First-principles data

- Pb2Sn8SeSTe8 in Cmmm, no. 65: DFT (r2SCAN) formation energy referenced to the I4/mmm phases of PbSn4SeTe4 and PbSn4STe4 0.096 meV atom⁻¹